First-principles data

At the rigid-ion Morse (force field) level, orthorhombic ZrTiSrBaO₆ (space group Pmmm, orthorhombic) (remark: doubtful: the cell and its end members may not have kept one structure) shows an energy of mixing from Ba2TiZrO6 and Sr2TiZrO6 in the P4/mmm structure of 1.152 meV/atom.